Calculated properties

Formula, Space group, Case, Functional, Remark, Result
monoclinic HfO2, -, "arsenic on the oxygen site, 3-fold Hf-coordinated O site, mean distance 2.08 Å, total magnetic moment 1 μB for q = 0 and 0 μB for q = -1", DD-r²SCAN, one charge is never the lowest (negative U), trap level E_t − E_v (0/1-) 3.94 eV; trap depth E_c − E_t (0/1-) 2.64 eV
InGaZnO4 (indium gallium zinc oxide), No. 10, "hafnium on the indium site next to an oxygen vacancy, cation-ordered cell, In site with 6 O neighbours (mean In–O 2.19 Å), O site with 1 Ga + 3 In neighbours (mean 2.15 Å), total moment 0 μB at q = +3 and 1 μB at q = +2", HSE06 hybrid DFT, one charge is never the lowest (negative U); the pair isn't bound at some charges, trap level E_t − E_v (3+/2+) 2.72 eV; trap depth E_c − E_t (3+/2+) 0.30 eV
Mo-site Pt in free-standing 2H-MoS2 single layer, -, -, r²SCAN+rVV10+SOC, its spin or shape changed in this method; such values missed their lab check, trap level E_t − E_v (1+/0) 0.30 eV; trap depth E_c − E_t (1+/0) 1.43 eV; charge-state transition energy E(+1/0) on the absolute vacuum scale -5.83 eV; trap level E_t − E_v (0/1-) 1.33 eV; trap depth E_c − E_t (0/1-) 0.40 eV; charge-state transition energy E(0/-1) on the absolute vacuum scale -4.80 eV
w-AlN, -, "oxygen on the nitrogen site next to silicon on the aluminum site, most stable configuration of each charge state", DD-r²SCAN, not checked against measurements, "trap level E_t − E_v (0/1-) 6.13 eV; pressure coefficient of ε(0/-1) − E_V 5 meV/GPa; pressure coefficient of the (0/-1) transition level relative to the conduction band, as depth below the CBM 39 meV/GPa"
wurtzite GaN, No. 186, interstitial tantalum atom, HSE06 hybrid DFT, "a lower state may be missing; spin-orbit coupling matters here, and is left out; less sure for a partly filled d or f shell; the host's gap may be too narrow; the guest may have taken a host atom's site; this method missed its lab check", trap level E_t − E_v (3+/2+) 2.27 eV; trap depth E_c − E_t (3+/2+) 0.95 eV; trap level E_t − E_v (2+/1+) 2.89 eV; trap depth E_c − E_t (2+/1+) 0.32 eV
W atom at an interstitial site inside a suspended 2H-WSe2 monolayer, -, -, r²SCAN+rVV10+SOC, such values missed their lab check, trap level E_t − E_v (2+/1+) -0.70 eV; trap depth E_c − E_t (2+/1+) 2.11 eV; charge-state transition energy E(+2/+1) on the absolute vacuum scale -5.79 eV
α-Si3N4, No. 159, "calcium on the silicon site, substitutional on Wyckoff letter c (multiplicity 6), nitrogen coordination number 4, mean neighbour distance 1.74 Å", DD-RSH-CAM, -, trap level E_t − E_v (4+/0) 1.36 eV; trap depth E_c − E_t (4+/0) 5.89 eV; trap level E_t − E_v (0/1-) 1.78 eV; trap depth E_c − E_t (0/1-) 5.47 eV; trap level E_t − E_v (1-/2-) 3.52 eV; trap depth E_c − E_t (1-/2-) 3.73 eV
InAl7N8, Cm, "C on In's site, an ordered alloy", G0W0 from r²SCAN + r²SCAN relaxation energies, a charge may not be stable; the host's gap may be too narrow; not converged with the cell's size; not checked against measurements, trap level E_t − E_v (0/1-) 4.17 eV
alpha-Al2O3, R-3c, Zr on Al's site, G0W0 from r²SCAN + r²SCAN relaxation energies, less sure for a partly filled d or f shell; the host's gap may be too narrow; not converged with the cell's size; not checked against measurements, trap level E_t − E_v (1+/0) 6.86 eV
baddeleyite (ZrO2), -, "selenium on the oxygen site, most stable configuration of each charge state", DD-r²SCAN, not checked against measurements, "trap level E_t − E_v (0/1-) 5.51 eV; pressure coefficient of ε(0/-1) − E_V 25 meV/GPa; pressure coefficient of the (0/-1) transition level relative to the conduction band, as depth below the CBM -23 meV/GPa"
cassiterite (SnO2), -, interstitial magnesium atom, DD-RSH-CAM + a hydrogenic model with r²SCAN's band mass, a lower state may be missing; the host's gap may be too wide; this method missed its lab check, trap level E_t − E_v (2+/1+) 4.04 eV; trap depth E_c − E_t (2+/1+) 0.10 eV; trap level E_t − E_v (1+/0) 4.12 eV; trap depth E_c − E_t (1+/0) 0.03 eV
HfZrO4, Pc, "interstitial O, an ordered alloy, in its lowest form at each charge", HSE06 hybrid DFT, not checked against measurements, "trap level E_t − E_v (0/2-) 2.33 eV; pressure coefficient of ε(0/-2) − E_V 1 meV/GPa; pressure coefficient of the (0/-2) transition level relative to the conduction band, as depth below the CBM 9 meV/GPa"
low quartz (SiO2), -, "selenium on the oxygen site, spin-polarized, total moment 2 μB at charge state +2 and 1 μB at charge state +1, not the lowest-energy structure but a metastable one at charge state +2", HISS, this method missed its lab check, trap level E_t − E_v (2+/1+) 1.67 eV; trap depth E_c − E_t (2+/1+) 7.30 eV
single layer of 2H-MoTe2 in vacuum with two adjacent tellurium atoms missing from the same plane, -, -, rev-vdW-DF2, its spin or shape changed in this method; such values missed their lab check, trap level E_t − E_v (0/1-) 0.87 eV; trap depth E_c − E_t (0/1-) 0.24 eV; charge-state transition energy E(0/-1) on the absolute vacuum scale -4.21 eV; trap level E_t − E_v (1-/2-) 1.40 eV; trap depth E_c − E_t (1-/2-) -0.29 eV; charge-state transition energy E(-1/-2) on the absolute vacuum scale -3.68 eV
4H-SiC, No. 186, "interstitial iron atom, spin-polarized, total moment 3 μB at charge state +1 and 2 μB at charge state 0, not the lowest-energy structure but a metastable one at charge state 0", HSE06 hybrid DFT, -, trap level E_t − E_v (1+/0) 2.18 eV; trap depth E_c − E_t (1+/0) 0.96 eV
tungstenite (WS2), No. 194, cadmium on the tungsten site, HSE06 hybrid DFT, -, trap level E_t − E_v (0/1-) 0.31 eV; trap depth E_c − E_t (0/1-) 1.28 eV; trap level E_t − E_v (1-/2-) 1.11 eV; trap depth E_c − E_t (1-/2-) 0.48 eV
diamond-cubic Ge, -, "interstitial carbon atom, total spin moment of 0 μB in the 0 charge state and 1 μB in the -1 charge state", r2SCAN meta-GGA, the spin is unsure; this method missed its lab check, trap level E_t − E_v (0/1-) 0.34 eV; trap depth E_c − E_t (0/1-) 0.11 eV
a vacancy of In in free-standing monolayer InSe, -, -, dielectric-dependent range-separated hybrid r²SCAN, such values missed their lab check, trap level E_t − E_v (1+/1-) 1.27 eV; trap depth E_c − E_t (1+/1-) 1.91 eV; charge-state transition energy E(+1/-1) on the absolute vacuum scale -5.67 eV
ferroelectric LiTaO3, No. 161, aluminum on the tantalum site, DD-RSH-CAM, -, trap level E_t − E_v (4+/3+) 1.38 eV; trap depth E_c − E_t (4+/3+) 5.24 eV
an extra Al atom in amorphous Si4O5N2, -, mean over cells' lowest sites, r2SCAN meta-GGA, not checked against measurements; a learned potential made the glass; charge or spin leaves the guest in some cells, trap level E_t − E_v (3+/2+) 0.07 eV; trap level E_t − E_v (2+/1+) 0.13 eV; trap level E_t − E_v (1+/0) 2.41 eV
c-In2O3, -, "indium vacancy, 6-fold O-coordinated In site, mean distance 2.19 Å, total magnetic moment 2 μB for q = +1 and 1 μB for q = 0", HSE06 hybrid DFT, the same atoms are lower as another defect, trap level E_t − E_v (1+/0) 0.83 eV; trap depth E_c − E_t (1+/0) 1.77 eV
wurtzite ZnO, -, molybdenum on the zinc site, r²SCAN with HSE06 band edges, less sure for a partly filled d or f shell; an unsure finite-size correction; the host's gap may be too narrow, trap level E_t − E_v (4+/3+) 0.48 eV; trap depth E_c − E_t (4+/3+) 2.06 eV; trap level E_t − E_v (3+/2+) 1.31 eV; trap depth E_c − E_t (3+/2+) 1.23 eV
zirconium adatom on free-standing single-layer 1T-ZrSe2, -, -, r²SCAN+rVV10+SOC, such values missed their lab check, trap level E_t − E_v (0/1-) 0.65 eV; trap depth E_c − E_t (0/1-) 0.04 eV; charge-state transition energy E(0/-1) on the absolute vacuum scale -5.18 eV; trap level E_t − E_v (1-/2-) 0.90 eV; trap depth E_c − E_t (1-/2-) -0.21 eV; charge-state transition energy E(-1/-2) on the absolute vacuum scale -4.93 eV
YAG (Y3Al5O12), -, carbon on the yttrium site, G0W0 from r²SCAN + r²SCAN relaxation energies, an unsure finite-size correction; the carriers may be the host's own; a charge may not be stable; the host's gap may be too narrow; not converged with the cell's size; not checked against measurements, trap level E_t − E_v (2-/3-) 6.54 eV